DFT results

Na-substituted wurtzite Zn0.67Mg0.33O, 8.33% on cation sites, with 4.17% of O sites vacant to compensate, stress-free, one quasi-random Zn28Mg16Na4O46 cell | GGA-PBEsol (remark: not checked against measurements) | thickness-extensional coupling factor squared, k_t² 14.7 %